Calculated properties

## C3H9AlCl3P in P21/m
r2SCAN+rVV10 results
formation energy: -0.63 eV per atom

## Sc4In3Sn in Pmm2, no. 25
r2SCAN meta-GGA results
formation energy: -0.50 eV per atom

## Sr2Mn(BO3)2 in C2/m, no. 12
r2SCAN+U results
formation energy: -2.93 eV per atom

## Cs2Tl3F5 in C2/m, no. 12
r2SCAN meta-GGA results
formation energy: -2.23 eV per atom

## Ca4Pd4Si3 in C2/c, no. 15
r2SCAN meta-GGA results
formation energy: -0.84 eV per atom

## Sr4Au2Bi5 in P2/m, no. 10
r2SCAN+rVV10 results
formation energy: -0.71 eV per atom

## MgV4O8 in Pm, no. 6
r2SCAN+U results
formation energy: -2.52 eV per atom

## PuBrF in P4/nmm, no. 129
r2SCAN+U results
formation energy: -2.84 eV per atom

## LaAu in Cmcm
r2SCAN meta-GGA results
formation energy: -0.90 eV per atom

## KAgSe2 in C2/c, no. 15
r2SCAN+rVV10 results
formation energy: -0.63 eV per atom

## MAX-phase Mn2GaC
r2SCAN meta-GGA results
formation energy: -0.17 eV per atom

## bromopyromorphite (Pb5(PO4)3Br)
r2SCAN meta-GGA results
formation energy: -2.01 eV per atom